Simulation summary

- Rb2Ag2HfSe4 in C222: PET-MAD-S 1.6 (machine-learned potential) enthalpy of formation -1.1 eV atom⁻¹